Simulation summary

Compound & System & Functional & Remark & Result \\
\hline
amorphous oxide of In and Ga in the atomic ratio 2:1 & O atom (bonded to 4 In at 2.17 to 2.24 Å), quenched structure 3, no defects & LAK on r2SCAN geometries & such values missed their lab check; a learned potential made the glass & quadrupole coupling C_Q of ¹⁷O -2.81 MHz \\
amorphous InGaZnO_x (In/Ga/Zn molar ratio 1/4/1) & O atom (bonded to 3 Ga; 2.43 Å from the defect) at interstitial H (charge -1; as H on metal; nearest metals Ga at 1.6 Å, Ga at 1.6 Å, Ga at 2.5 Å, Ga at 3.1 Å and Ga at 3.3 Å) & r2SCAN & such values missed their lab check; a learned potential made the glass; usually not the lowest form at this charge; includes a lasting rearrangement of the glass & quadrupole coupling C_Q of ¹⁷O -2.84 MHz; field-gradient asymmetry η 0.87 \\
amorphous Ga-Zn oxide (Ga:Zn = 5:1) & O atom (bonded to 2 Ga and 1 Zn; 3.23 Å from the defect) at an O vacancy (charge +2; the missing O was bonded to 3 Ga; nearest metals Ga at 1.9 Å, Ga at 2.8 Å, Ga at 2.9 Å, Ga at 3.1 Å and Ga at 3.6 Å) & r2SCAN & such values missed their lab check; a learned potential made the glass; includes a lasting rearrangement of the glass & quadrupole coupling C_Q of ¹⁷O 6.25 MHz; field-gradient asymmetry η 0.31 \\
amorphous oxide of In and Zn in the atomic ratio 2:1 & O atom (bonded to 3 In and 1 Zn; 2.79 Å from the defect) at an O vacancy with one H 2.7 Å away (charge -1; as H on metal; the missing O was bonded to 3 In and 1 Zn; the metals nearest to the vacant site are In at 1.5 Å, In at 2.1 Å, Zn at 2.2 Å, In at 2.4 Å and In at 3.7 Å) & r2SCAN & such values missed their lab check; a learned potential made the glass; it may ionize in a larger cell; metals trap two of the electrons, and in HSE06 such forms are almost never as stable as charge +1 & quadrupole coupling C_Q of ¹⁷O -2.12 MHz; field-gradient asymmetry η 0.75 \\
amorphous InGaZnO_x (In/Ga/Zn molar ratio 10/1/1) & O atom (bonded to 3 In; 3.72 Å from the defect) at interstitial H (charge +1; as a hydroxyl; nearest metals In at 2.8 Å, In at 2.9 Å, In at 2.9 Å, In at 3.0 Å and In at 3.0 Å) & HSE06 on r2SCAN geometries & such values missed their lab check; a learned potential made the glass; includes a lasting rearrangement of the glass & quadrupole coupling C_Q of ¹⁷O 5.05 MHz \\
amorphous InGaZnO_x (In/Ga/Zn molar ratio 1/2/1) & O atom (bonded to 3 Ga; 3.81 Å from the defect) at interstitial H (charge +1; as a hydroxyl; nearest metals Ga at 2.4 Å, Ga at 2.4 Å, Zn at 2.6 Å, Zn at 2.7 Å and In at 2.8 Å) & HSE06 on r2SCAN geometries & such values missed their lab check; a learned potential made the glass & quadrupole coupling C_Q of ¹⁷O 6.26 MHz \\
amorphous InGaZnO_x (In/Ga/Zn molar ratio 5/1/3) & O atom (bonded to 1 In, 1 Ga and 2 Zn; 3.30 Å from the defect) at an O vacancy with one H 2.5 Å away (charge -1; as H on metal; the missing O was bonded to 2 In, 1 Ga and 1 Zn; the metals nearest to the vacant site are In at 1.8 Å, In at 1.9 Å, In at 2.7 Å, In at 3.3 Å and Ga at 3.6 Å) & LAK on r2SCAN geometries & such values missed their lab check; a learned potential made the glass; it may ionize in a larger cell; metals trap two of the electrons, and in HSE06 such forms are almost never as stable as charge +1 & quadrupole coupling C_Q of ¹⁷O 2.23 MHz \\
amorphous In-Ga oxide (In:Ga = 3:1) & O atom (bonded to 3 In and 1 Ga at 1.98 to 2.48 Å), defect-free, quenched sample 7 & r2SCAN with semicore states & such values missed their lab check; a learned potential made the glass & quadrupole coupling C_Q of ¹⁷O -4.21 MHz \\
amorphous In-Ga-Zn oxide (In:Ga:Zn = 2:1:3) & O atom (bonded to 4 Zn; 2.93 Å from the defect) at interstitial H (charge -1; as H on metal; nearest metals Zn at 1.7 Å, Zn at 1.7 Å, Zn at 2.6 Å, Zn at 2.7 Å and Zn at 3.0 Å) & r2SCAN & such values missed their lab check; a learned potential made the glass; usually not the lowest form at this charge; includes a lasting rearrangement of the glass & quadrupole coupling C_Q of ¹⁷O 1.35 MHz; field-gradient asymmetry η 0.86 \\
amorphous InGaZnO_x (In/Ga/Zn molar ratio 4/1/1) & O atom (bonded to 3 In and 1 Ga at 1.87 to 2.54 Å), quenched structure 7, no defects & r2SCAN with semicore states & such values missed their lab check; a learned potential made the glass & quadrupole coupling C_Q of ¹⁷O -2.69 MHz \\
amorphous In-Zn oxide (In:Zn = 1:3) & O atom (bonded to 2 In and 2 Zn; 3.13 Å from the defect) at an O vacancy (charge +2; the missing O was bonded to 2 In and 2 Zn; nearest metals Zn at 2.3 Å, Zn at 2.4 Å, In at 2.5 Å, In at 2.6 Å and Zn at 2.9 Å) & LAK on r2SCAN geometries & such values missed their lab check; a learned potential made the glass & quadrupole coupling C_Q of ¹⁷O 1.70 MHz \\
amorphous In-Ga-Zn oxide (In:Ga:Zn = 2:3:1) & O atom (bonded to 1 In, 1 Ga and 2 Zn; 2.95 Å from the defect) at interstitial H (charge -1; as H on metal; nearest metals Ga at 1.7 Å, Zn at 1.7 Å, Ga at 2.5 Å, In at 3.5 Å and In at 3.6 Å) & HSE06 on r2SCAN geometries & such values missed their lab check; a learned potential made the glass; usually not the lowest form at this charge; includes a lasting rearrangement of the glass & quadrupole coupling C_Q of ¹⁷O -1.30 MHz \\